Calculated properties

Crystal & Case & Theory & Remark & Result \\
\hline
bare Ru(0001) & reaction HfCp(NMe2)3 → C11H22HfN3* + H* (by C-H scission; HfCp(NMe2)3 = (cyclopentadienyl)tris(dimethylamido)hafnium) at a full inhibitor layer of benzaldehyde (bound by benzaldehyde → C7H5O* + ½ H2; 2.5 per nm²), 1.57 nm² cell, gas at 10 Pa & transition-state theory on optB88-vdW//r2SCAN+rVV10 & not checked against measurements; with estimated vibrations & Arrhenius activation energy of the reaction from the adsorbed state (250 °C) 1.12 eV; log10 of the rate constant of the reaction from the adsorbed state in s⁻¹ (250 °C) -2.4; log10 of the reaction probability per collision (250 °C) -11.3 \\
amorphous HfO2 with 6.7 OH per nm² & reaction O-H* + HfCp2Me2 → O-Hf(C5H5)2Me* + CH4 (HfCp2Me2 = bis(cyclopentadienyl)dimethylhafnium) at a full inhibitor layer of acetic acid (bound by AcOH + OH* → C2H3O2* + H2O; 6.7 per nm²), less one molecule per cell,, 1.19 nm² cell, gas at 10 Pa & transition-state theory on r2SCAN+rVV10 & not checked against measurements; a surface atom is drawn up, over an unknown barrier; an unconfirmed saddle; one patch of a glass that a learned potential made; with estimated vibrations & Arrhenius activation energy of the reaction from the adsorbed state (250 °C) 1.29 eV; log10 of the prefactor of the reaction from the adsorbed state in s⁻¹ (250 °C) 11.6; log10 of the rate constant of the reaction from the adsorbed state in s⁻¹ (250 °C) -0.8; log10 of the reverse rate constant in s⁻¹ (250 °C) -10.6; log10 of the reaction probability per collision (250 °C) -12.6 \\
bare tungsten(110) & reaction Ta(NMe2)5 → Ta(NMe2)4* + NMe2* (Ta(NMe2)5 = pentakis(dimethylamido)tantalum), 1.13 nm² periodic slab, gas held at 10 Pa & transition-state theory on optB88-vdW//r2SCAN+rVV10 & r2SCAN+rVV10 missed its lab check on sticking probabilities; the adsorbed molecule has a nearly broken bond & Arrhenius activation energy of the reaction from the adsorbed state (250 °C) 0.00 eV; log10 of the rate constant of the reaction from the adsorbed state in s⁻¹ (250 °C) 12.4 \\
methylated amorphous SiO2 (a model of SiOCH), with 2.8 Si-CH3 and 1.4 OH per nm² & reaction C3H9Si* + NH3 → C3H11NSi + H* at a full inhibitor layer of (dimethylamino)trimethylsilane (bound by SiMe3(NMe2) + H* → SiC3H9* + C2H7N; 0.7 per nm²), 1.45 nm² cell, gas at 10 Pa & transition-state theory on optB88-vdW//r2SCAN+rVV10 & r2SCAN+rVV10 missed its lab check on layers' densities and losses; one patch of a glass that a learned potential made; the slab may have a lower form & Arrhenius activation energy of the reaction from the adsorbed state (250 °C) 1.40 eV; log10 of the rate constant of the reaction from the adsorbed state in s⁻¹ (250 °C) -3.6; log10 of the reverse rate constant in s⁻¹ (250 °C) 3.5; Arrhenius activation energy of desorption of the gaseous product (250 °C) 0.90 eV; log10 of the rate constant of desorption of the gaseous product in s⁻¹ (250 °C) 9.3; log10 of the reaction probability per collision (250 °C) -14.6 \\
Cu$_{2}$O(100) with bridging OH at an areal density of 5.6/nm², standing in for copper's native oxide & reaction O-H* + Mo(MeCp)(CO)2(NO) → O-Mo(CO)2(NO)* + MeCpH (Mo(MeCp)(CO)2(NO) = dicarbonyl(methylcyclopentadienyl)(nitrosyl)molybdenum), 1.43 nm² periodic slab, gas held at 10 Pa & transition-state theory on optB88-vdW//r2SCAN+rVV10 & r2SCAN+rVV10 missed its lab check on sticking probabilities & Arrhenius activation energy of the reaction from the adsorbed state (250 °C) 1.13 eV; log10 of the rate constant of the reaction from the adsorbed state in s⁻¹ (250 °C) 1.4; log10 of the reverse rate constant in s⁻¹ (250 °C) 9.5; log10 of the reaction probability per collision (250 °C) -8.5 \\
bare copper(111) & reaction RuO4 → RuO3* + O* at a full inhibitor layer of 1-hexyne (bound by BuCCH → C6H9* + ½ H2; 6.1 per nm²), less one molecule per cell,, 1.48 nm² periodic slab, gas held at 10 Pa & transition-state theory on rev-vdW-DF2//r2SCAN+rVV10 & not checked against measurements; from a constrained structure, not a true saddle; with estimated vibrations & Arrhenius activation energy of the reaction from the adsorbed state (250 °C) 0.46 eV; log10 of the rate constant of the reaction from the adsorbed state in s⁻¹ (250 °C) 8.7; log10 of the reverse rate constant in s⁻¹ (250 °C) 12.5; log10 of the forward rate per site in s⁻¹, ignoring the reverse reaction (250 °C) 4.3 \\
amorphous TiO$_{2}$ with 4.1×10¹⁴ OH/cm² & reaction C4H12NOSi* + H2O → C4H13NOSi + OH* at a full inhibitor layer of bis(dimethylamino)dimethylsilane (bound by SiMe2(NMe2)2 + H* → SiC4H12N* + C2H7N; 2.0 per nm²), 1.46 nm² periodic slab, gas held at 10 Pa & transition-state theory on HSE06-D3(BJ)//r2SCAN+rVV10 & r2SCAN+rVV10 missed its lab check on layers' densities and losses; a higher saddle may lie on the way; one patch of a glass that a learned potential made & Arrhenius activation energy of the reaction from the adsorbed state (250 °C) 1.14 eV; log10 of the rate constant of the reaction from the adsorbed state in s⁻¹ (250 °C) 1.2; log10 of the reverse rate constant in s⁻¹ (250 °C) 4.0; log10 of the reaction probability per collision (250 °C) -10.2 \\
hydroxylated monoclinic ZrO2(-111), with 4.5 bridging OH per nm² & reaction O-H* + Ru(tmm)(CO)3 → O-Ru(CO)3(tmm·H)* (Ru(tmm)(CO)3 = tricarbonyl(trimethylenemethane)ruthenium) at a full inhibitor layer of (dimethylamino)trimethylsilane (bound by SiMe3(NMe2) + H* → SiC3H9* + C2H7N; 3.0 per nm²), less one molecule per cell,, 1.33 nm² cell, gas at 10 Pa & transition-state theory on ωB97M-V//r2SCAN+rVV10 & not checked against measurements; with estimated vibrations & Arrhenius activation energy of the reaction from the adsorbed state (250 °C) 1.52 eV; log10 of the rate constant of the reaction from the adsorbed state in s⁻¹ (250 °C) -1.5; log10 of the reverse rate constant in s⁻¹ (250 °C) 6.3; log10 of the forward rate per site in s⁻¹, ignoring the reverse reaction (250 °C) -6.7 \\
amorphous Si$_{3}$N$_{4}$, surface groups: 4.3 NH$_{2}$/nm² + 4.3 NH/nm² & reaction N-H* + MoO2Cl2 → N-MoO2Cl* + HCl at a full inhibitor layer of pinacolborane (bound by HBpin + H* → BC6H12O2* + H2; 1.7 per nm²), less one molecule per cell,, 1.16 nm² periodic slab, gas held at 10 Pa & transition-state theory on rev-vdW-DF2//r2SCAN+rVV10 & not checked against measurements; its edge-sharing tetrahedra may be unusually reactive; one patch of a glass that a learned potential made; the slab has a lower form; with estimated vibrations & Arrhenius activation energy of the reaction from the adsorbed state (400 °C) 1.21 eV; log10 of the rate constant of the reaction from the adsorbed state in s⁻¹ (400 °C) 4.2; log10 of the reverse rate constant in s⁻¹ (400 °C) 10.0; Arrhenius activation energy of desorption of the gaseous product (400 °C) 0.47 eV; log10 of the rate constant of desorption of the gaseous product in s⁻¹ (400 °C) 11.8; log10 of the reaction probability per collision (400 °C) -3.5 \\
bare Mo(110) & reaction Mo(CO)6 → Mo(CO)5* + CO* at a full inhibitor layer of butanethiol (bound by BuSH → C4H9S* + ½ H2; 5.9 per nm²), 1.54 nm² cell, gas at 10 Pa & transition-state theory on rev-vdW-DF2//r2SCAN+rVV10 & not checked against measurements; a higher saddle may lie on the way; from a constrained structure, not a true saddle; the inhibitors move aside, over an unknown barrier; the top may be a constrained point on the way into the layer; with estimated vibrations & Arrhenius activation energy of the reaction from the adsorbed state (250 °C) 1.95 eV; log10 of the rate constant of the reaction from the adsorbed state in s⁻¹ (250 °C) -8.4; log10 of the reaction probability per collision (250 °C) -22.9 \\
wurtzite CoO(0001) with 5.7 bridging OH per nm² (a model of cobalt's native oxide) & reaction O-H* + MoO2Cl2 → O-MoO2Cl* + HCl at a full inhibitor layer of acetic acid (bound by AcOH + OH* → C2H3O2* + H2O; 5.7 per nm²), less one molecule per cell,, 1.40 nm² cell, gas at 10 Pa & transition-state theory on r2SCAN+rVV10 & not checked against measurements; a higher saddle may lie on the way; with estimated vibrations & Arrhenius activation energy of the reaction from the adsorbed state (400 °C) 0.82 eV; log10 of the prefactor of the reaction from the adsorbed state in s⁻¹ (400 °C) 13.2; log10 of the rate constant of the reaction from the adsorbed state in s⁻¹ (400 °C) 7.1; log10 of the reverse rate constant in s⁻¹ (400 °C) 10.2; log10 of the reaction probability per collision (400 °C) 0.0 \\
amorphous Ta$_{2}$O$_{5}$ with 4.7×10¹⁴ OH/cm² & reaction O-H* + Hf(NMe2)4 → O-Hf(NMe2)3* + HNMe2 (Hf(NMe2)4 = tetrakis(dimethylamido)hafnium) at a full inhibitor layer of (dimethylamino)trimethylsilane (bound by SiMe3(NMe2) + H* → SiC3H9* + C2H7N; 3.9 per nm²), less one molecule per cell,, 1.27 nm² periodic slab, gas held at 10 Pa & transition-state theory on HSE06-D3(BJ)//r2SCAN+rVV10 & not checked against measurements; an unconfirmed saddle; one patch of a glass that a learned potential made; the slab has a lower form; with estimated vibrations & Arrhenius activation energy of the reaction from the adsorbed state (250 °C) 0.43 eV; log10 of the rate constant of the reaction from the adsorbed state in s⁻¹ (250 °C) 5.6; log10 of the reverse rate constant in s⁻¹ (250 °C) 11.1; log10 of the reaction probability per collision (250 °C) -7.9 \\
amorphous Al$_{2}$O$_{3}$ with 7.2×10¹⁴ OH/cm² & reaction Mo(CO)6 → Mo(CO)5* + CO at a full inhibitor layer of butyl(dimethylamino)dimethylsilane (bound by SiMe2(nBu)(NMe2) + H* → SiC6H15* + C2H7N; 2.7 per nm²), less one molecule per cell,, 1.11 nm² periodic slab, gas held at 10 Pa & transition-state theory on rev-vdW-DF2//r2SCAN+rVV10 & not checked against measurements; one patch of a glass that a learned potential made; the reference layer relaxed to a lower form; the slab has a lower form; with estimated vibrations & Arrhenius activation energy of the reaction from the adsorbed state (250 °C) 1.87 eV; log10 of the rate constant of the reaction from the adsorbed state in s⁻¹ (250 °C) -5.8; log10 of the reverse rate constant in s⁻¹ (250 °C) 4.3; log10 of the reaction probability per collision (250 °C) -19.4 \\
bare C54 TiSi$_{2}$(001) surface & reaction Hf(NMe2)4 → C8H23HfN4* + H* (by C-H scission; Hf(NMe2)4 = tetrakis(dimethylamido)hafnium) at a full inhibitor layer of 3-hexyne (bound by hexyne → C6H9* + H*; 2.6 per nm²), less one molecule per cell,, 1.57 nm² periodic slab, gas held at 10 Pa & transition-state theory on optB88-vdW//r2SCAN+rVV10 & not checked against measurements; from a constrained structure, not a true saddle; the slab has a lower form; with estimated vibrations & Arrhenius activation energy of the reaction from the adsorbed state (250 °C) 1.18 eV; log10 of the rate constant of the reaction from the adsorbed state in s⁻¹ (250 °C) 1.8; log10 of the reverse rate constant in s⁻¹ (250 °C) 1.1; log10 of the reaction probability per collision (250 °C) -4.8 \\
Si(100)-(2×1), with one H on each dimer atom & reaction Ge2H6 → GeH2(GeH3)* + H* (opening one of the surface's Si-Si bonds), 1.18 nm² cell, gas at 10 Pa & transition-state theory on r2SCAN+rVV10 & this method missed its lab check on sticking probabilities & Arrhenius activation energy of the reaction from the adsorbed state (250 °C) 2.19 eV; log10 of the prefactor of the reaction from the adsorbed state in s⁻¹ (250 °C) 12.8; log10 of the rate constant of the reaction from the adsorbed state in s⁻¹ (250 °C) -8.3; log10 of the reverse rate constant in s⁻¹ (250 °C) -9.7; log10 of the reaction probability per collision (250 °C) -21.9 \\
bare cobalt(0001) & reaction Ru(EtCp)2 → C14H17Ru* + H* (by C-H scission; Ru(EtCp)2 = bis(ethylcyclopentadienyl)ruthenium) at a full inhibitor layer of acetic acid (bound by AcOH → C2H3O2* + ½ H2; 6.8 per nm²), less one molecule per cell,, 1.47 nm² periodic slab, gas held at 10 Pa & transition-state theory on optB88-vdW//r2SCAN+rVV10 & not checked against measurements; with estimated vibrations & Arrhenius activation energy of the reaction from the adsorbed state (250 °C) 1.42 eV; log10 of the rate constant of the reaction from the adsorbed state in s⁻¹ (250 °C) -0.6; log10 of the reverse rate constant in s⁻¹ (250 °C) 10.5; log10 of the reaction probability per collision (250 °C) -9.3 \\
bare platinum(111) & reaction RuCp2 → C10H9Ru* + H* (by C-H scission; RuCp2 = bis(cyclopentadienyl)ruthenium), 1.07 nm² periodic slab, gas held at 10 Pa & transition-state theory on optB88-vdW//r2SCAN+rVV10 & r2SCAN+rVV10 missed its lab check on sticking probabilities; a higher saddle may lie on the way; crowded by its periodic images; its electronic state is in doubt; the adsorbed molecule has a nearly broken bond; with estimated vibrations & Arrhenius activation energy of the reaction from the adsorbed state (250 °C) 0.97 eV; log10 of the rate constant of the reaction from the adsorbed state in s⁻¹ (250 °C) 4.3 \\
clean TiN(100) & reaction MoCp2H2 → MoH2(C5H5)* + C5H5* (MoCp2H2 = bis(cyclopentadienyl)dihydridomolybdenum) at a full inhibitor layer of aniline (bound by aniline → C6H6N* + ½ H2; 4.5 per nm²), 1.78 nm² periodic slab, gas held at 10 Pa & transition-state theory on optB88-vdW//r2SCAN+rVV10 & not checked against measurements; from a constrained structure, not a true saddle; its electronic state is in doubt; the inhibitors move aside, over an unknown barrier; with estimated vibrations & Arrhenius activation energy of the reaction from the adsorbed state (250 °C) 4.36 eV; log10 of the rate constant of the reaction from the adsorbed state in s⁻¹ (250 °C) -29.7 \\
a-WO$_{3}$ with 4.1 OH/nm² (W native oxide model) & reaction O-H* + RuCpEt(CO)2 → O-Ru(C5H5)(CO)2* + C2H6 (RuCpEt(CO)2 = dicarbonyl(cyclopentadienyl)(ethyl)ruthenium), 1.46 nm² periodic slab, gas held at 10 Pa & transition-state theory on r2SCAN+rVV10 & this method missed its lab check on sticking probabilities; a lower path may exist; one patch of a glass that a learned potential made & Arrhenius activation energy of the reaction from the adsorbed state (250 °C) 0.64 eV; log10 of the prefactor of the reaction from the adsorbed state in s⁻¹ (250 °C) 13.2; log10 of the rate constant of the reaction from the adsorbed state in s⁻¹ (250 °C) 7.0; log10 of the reverse rate constant in s⁻¹ (250 °C) -4.7; log10 of the reaction probability per collision (250 °C) -4.4 \\